DFT results

Compound & Symmetry & Functional & Remark & Result \\
\hline
Pt6Zn8Al & R-3 & r²SCAN & - & reflectance trough wavelength 520 nm; reflectivity at the dip wavelength 54 % \\
monoclinic V$_2$Te$_9$ & C2/c, #15 & r2SCAN+rVV10 shifted to the HSE06 gap & - & long-wavelength index of refraction 3.83; high-frequency dielectric constant 14.7; real refractive index (589 nm) 3.91; double refraction at long wavelengths 1.054; Δn at 589 nm 0.327; direct absorption edge (α = 1 μm⁻¹) 0.98 eV \\
Y3Pd2Ge4 & C2/m & r²SCAN & metallic, and in good metals electrons carry most of the heat & ratio of bulk to shear moduli (K/G) 1.99; longitudinal sound velocity 4.92 km/s; shear sound velocity 2.70 km/s; Debye velocity 3.01 km/s; Debye temp. 329 K; κ$_{min}$ 0.78 W/m-K \\
orthorhombic HfZr$_5$Ru$_6$ & Immm, #71 & r²SCAN & - & reflectance trough wavelength 460 nm; reflectivity at the dip wavelength 48 % \\